Calculated properties

Formula	Symmetry	System	Functional	Remark	Result	measured
r-BN	R3m	neutral boron vacancy, in the boron-rich limit, using a cell of 32 atoms	rev-vdW-DF2	-	defect formation energy 10.08 eV	-
Sb2Se3	Pnma	atomically thin sheet, layer count 1	r²SCAN+D4	-	electron affinity 4.29 eV	Sb2Se3 (Pnma): electron affinity = 4.15 eV
Ag	-	(0001) film, about 7 Å thick, with Au for the outermost Ag	DFT (PBEsol)	-	work function 5.03 eV	-
SnSiGe2	P3m1	-	DFT (PBE)	-	density of states at the Fermi level 0.039 states/eV per atom	-
ZrMoS4	P-6m2	bismuth on the sulfur site (next to 3 Mo), 1 in every 16 substituted	rev-vdW-DF2	-	density of states within about 0.4 eV of the Fermi level 0.365 states/eV per atom	-
awaruite (FeNi3)	-	(111) face, d_slab = 8.2 Å	DFT (PBE)	-	density of states within about 0.2 eV of the Fermi level 0.857 states/eV per atom; spin polarisation near the Fermi level -68.55 %; largest spin moment on one atom 2.958 μB	-
AlInSc2N4	Cm	neutral scandium vacancy (site 2 of 2), 32 atoms/cell	DFT (PBE)	-	mean outward shift of the defect site's first shell of neighbours 0.127 Å; largest shift of a host atom 0.162 Å	-
In3Ga2Al3N8	P3m1	Cd substituting for Ga (site 2 of 2), 1 in 6	optB86b-vdW	doubtful: it includes the strain energy of another functional's geometry	substitution energy 3.11 eV	-
α-Si3N4	P31c	B substituting for Si (site 2 of 2), 1 in 12	PBE+D3	doubtful: it includes the strain energy of another functional's geometry	substitution energy 2.58 eV	-
TiSiN2O	Cm	-	DFT-LDA	-	hole mass (harmonic mean over directions) 1.341 m_e	-
MoTaSe2S2	Cm	-	PBE+D3(BJ)	-	lattice constant a 12.19 Å; lattice constant b 3.297 Å; lattice constant c 5.723 Å; density 7.293 g/cm³; mean distance to the nearest neighbour 2.464 Å; β of the conventional cell 99.00 °	-
CoWB (001)	Pnma	d_slab = 13.1 Å	DFT (PBEsol)	-	surface energy 4.36 J/m2	-
zinc-blende GaN	F-43m	(110) surface, 8.0 Å film	DFT (PBEsol)	-	mean distance to the nearest neighbour 1.902 Å; distance between the film's outermost nuclei 6.440 Å; shortest distance between two atoms 1.844 Å	-
GeSb2SeTe3	R3m	sheet, 2 layers	DFT (PBE)	-	electron affinity 4.63 eV	-
Nb2O5 (010)	Pmmn	d_slab = 6.5 Å	DFT (PBE)	-	surface energy 0.60 J/m2	-
Ti6C5N	C2/m	-	r2SCAN meta-GGA	-	calculated band gap 0.00 eV	-